Task: estimate the r2SCAN meta-GGA result for the recoil ejection of RuCl from the surface of initially clean Ru(0001) with 7.9 Cl atoms added per nm² (kick along the outward normal to the group fragment of 1 Ru and 1 Cl as a whole with ligands that it shared with its neighbours, which has 9 Ru-Ru, 2 Ru-Cl and 2 Cl-Ru bonds to the surface and whose Ru lies 2.09 Å below the highest atom, 0.76 nm² cell at 0 K) (remark: this method missed its lab check on differences between elements' cohesive energies).
Answer: frozen-atom removal energy (to take neutral fragment of 1 Ru and 1 Cl far away with every atom frozen) 8.03 eV

Q: What does r²SCAN+rVV10 on rev-vdW-DF2 geometries give for an ordered monolayer of the sulfonic acid C12H26O3S (R-SO3H → RSO3* + ½ H2, R = dodecyl) on bare Au(111) substrate (3.92 molecules per nm², 2 per cell) (remark: this kind of calculation missed its lab check; such changes were mostly too negative; without the herringbone reconstruction)?
A: The work function shift relative to the uncoated surface is -0.01 eV.